Calculations on the trigonal CsScGeBr6 (11-20) surface (P312) (film thickness 3.5 Å) with HSE06 yield a calculated VBM–CBM gap of 3.68 eV.
With LDA, we obtain for tetragonal InSn (I4_1/amd) (remark: doubtful) a DOS near EF (about ±0.2 eV) of 0.481 states/eV per atom.
With HSE06, we obtain for a Sc substitutional on Ca (ScCa) in tetragonal CsCaP (P4/nmm) (site fraction 1/8) a calculated maximum gap around the Fermi energy of 2.181 eV and a calculated HOMO-LUMO energy gap ΔEHL of 0.000 eV.
Calculations on monoclinic CdHg2Zn2Te5 (C2) with PET-OMAD-S (machine-learned potential) yield an atomic volume of 31.7 A^3/atom.
With N12, we obtain for monoclinic Ca4Al3GaO10 (Cm) (remark: doubtful: it includes the strain energy of another functional's geometry) an excess enthalpy over a mechanical mixture of Ima2 Ca2Ga2O5 and Ima2 Ca2Al2O5 of -3.524 meV per atom.
Calculations on a neutral Ag vacancy in L12 AgCu3 (Pm-3m) (32-atom cell) with r2SCAN yield a DOS near EF (about ±0.4 eV) of 0.299 states/eV per atom.
Calculations on tetragonal Ta3Al2 (P4/mbm) with vdW-DF3-opt2 (remark: doubtful: it includes the strain energy of another functional's geometry) yield a formation energy of -0.20 eV per atom.
With HSE06+D3, we obtain for a two-dimensional crystal of rhombohedral In2S2Se (R-3m) (layer number N = 1) a calculated min. direct gap of 1.688 eV and a harmonic mean of the directional hole effective masses of 0.588 mₑ.
With HISS, we obtain for the tetragonal In2GaP2Sb (100) surface (I-4m2) (film thickness 8.4 Å) an ionisation energy of 5.10 eV.
With HSE06, we obtain for F substituting for O (site 2 of 3) in Sr3Cu2O5 (Immm) (1 in 25) a DOS near EF (about ±0.4 eV) of 0.145 states/eV per atom.
Calculations on an Au substitutional on Cu (AuCu) in triclinic CuNb2O6 (P-1) (site fraction 1/4) with BLYP (remark: not the ground state) yield a net spin magnetisation per cell of 2 μ_B and a highest spin moment of any atom of 0.565 μ_B.
Calculations on a (101) film of ZrRh5Al4 (about 9 Å thick (on the ordered crystal's own axes), with Ga for the outermost Al) with PBEsol yield a DOS near EF (about ±0.2 eV) of 0.441 states/eV per atom.
Calculations on tetragonal TaTiRh2Cu8 (P-4m2) with PBEsol yield an atomic volume of 12.4 A^3/atom.
Calculations on Nb substituting for Ge in thortveitite-type Sc2Ge2O7 (C2/m) (1 in 6) with HSE06 yield a substitution energy E_sub of -1.55 eV.
Calculations on Ti6SnGePt (P-6) with LAK yield a DOS near EF (about ±0.4 eV) of 0.880 states/eV per atom.
With r2SCAN, we obtain for OsGe (P213) an atomic volume of 14.8 A^3/atom.
With PBEsol, we obtain for a vanadium substitutional on Sn (site 3 of 3) in monoclinic Bi2Sn3As6 (Cm) (site fraction 1/9) a substitution energy E_sub of 1.00 eV.
Calculations on a neutral Ca-on-Rb antisite in Rb2CaNiF6 (Fm-3m) (30-atom cell, from the pure elements) with BEEF-vdW (remark: doubtful: it includes the strain energy of another functional's geometry) yield a formation enthalpy of -1.10 eV.
With HSE06, we obtain for Mg substituting for Li in LiZrPdAl (F-43m) (1 in 8) (remark: doubtful: it includes the strain energy of another functional's geometry) a substitution energy E_sub of 1.10 eV.
With TASK, we obtain for the (010) surface of TiVO4 (P21/m) (5.5 Å film) a highest spin moment of any atom of 1.132 μ_B.
Calculations on monoclinic ordered Sr0.25Ca0.75Pt2 (Cm) with r2SCAN yield a DOS near EF (about ±0.4 eV) of 0.537 states/eV per atom.
Calculations on the neutral O interstitial (O_i) in tetragonal LiPdH (P4/mmm) (supercell of 48 atoms) with r2SCAN yield a largest host-atom relaxation distance of 0.293 angstrom.
Calculations on a neutral missing P atom (VP) in tetragonal SrMoNiP2 (I-4m2) (25-atom supercell, referenced to the pure elements) with r2SCAN yield a formation enthalpy of 3.92 eV.
Calculations on the (100) surface of LaMn2SiN (Cmcm) (7.6 Å film) with PBEsol (remark: not the ground state) yield a mean nearest-neighbour distance of 2.058 angstrom, a film thickness t from the outermost nuclear positions of 5.668 angstrom and a shortest nearest-neighbor distance of 1.772 angstrom.